Calculated properties

Within DFT (r2SCAN), the strontium lutetium oxide Sr$_3$Lu$_4$O$_9$ in R3 is found to have a ρ of 7.49 g cm⁻³, a formation energy with respect to competing phases of 67 meV per atom and an atomization energy per atom of 6.50 eV/atom.
K$_2$Ba$_{10}$Sb(BO$_3$)$_6$I in I4/mcm was studied in DFT (r2SCAN), where its ρ equals 4.78 g cm⁻³, its formation energy with respect to competing phases equals 36 meV per atom and its atomization energy per atom equals 5.77 eV/atom.
Within DFT (r2SCAN), GdZr2N3 in P-3m1 is found to have a ρ of 8.15 g cm⁻³, a formation energy with respect to competing phases of 10 meV per atom, an atomization energy per atom of 6.87 eV/atom and a D(E$_F$) of 0.26 per eV per atom.
PbP3 in R-3m was studied in r2SCAN+rVV10, where its ρ equals 5.40 g cm⁻³, its formation energy with respect to competing phases equals 44 meV per atom, its atomization energy per atom equals 3.43 eV/atom and its D(E$_F$) equals 0.25 per eV per atom.
aluminum selenide in Cc was studied in DFT (r2SCAN), where its ρ equals 3.83 g cm⁻³, its formation energy with respect to competing phases equals -43 meV per atom and its atomization energy per atom equals 3.96 eV/atom. In experiments on Al2Se3 (Cc), the density is 3.91 g/cm³ (monoclinic). In experiments on Al2Se3 (phase not stated), the cohesive energy is 3.93 eV per atom (heats of formation).
the lithium protactinium oxide LiPa$_3$O$_8$ in P$\bar{6}$2c was studied in DFT (r2SCAN), where its ρ equals 7.70 g cm⁻³ and its atomization energy per atom equals 7.27 eV/atom.
Within DFT (r2SCAN), Na$_2$ZnGeO$_4$ in Pc is found to have a ρ of 3.89 g cm⁻³, a formation energy with respect to competing phases of -20 meV per atom and an atomization energy per atom of 4.23 eV/atom.
LiLa$_2$LuSi$_2$O$_8$F$_2$ in P2$_1$ was studied in DFT (r2SCAN), where its ρ equals 5.54 g cm⁻³, its formation energy with respect to competing phases equals 40 meV per atom and its atomization energy per atom equals 6.51 eV/atom.
Within DFT (r2SCAN), pyrite-type MgSe$_2$ is found to have a ρ of 4.46 g cm⁻³ and a formation energy with respect to competing phases of -14 meV per atom.
LiMgInTeO$_6$ in R3 was studied in DFT (r2SCAN), where its ρ equals 5.62 g cm⁻³, its formation energy with respect to competing phases equals 35 meV per atom and its atomization energy per atom equals 4.40 eV/atom.
Within DFT (r2SCAN), the Pd-Tl compound Pd$_{19}$Tl$_5$ in Pmmm is found to have a ρ of 12.96 g cm⁻³, a formation energy with respect to competing phases of 10 meV per atom, an atomization energy per atom of 3.88 eV/atom and a D(E$_F$) of 0.57 per eV per atom.
Within DFT (r2SCAN), CaZr(PO$_4$)$_2$ in Pnma is found to have a ρ of 3.48 g cm⁻³, a formation energy with respect to competing phases of -17 meV per atom and an atomization energy per atom of 6.18 eV/atom.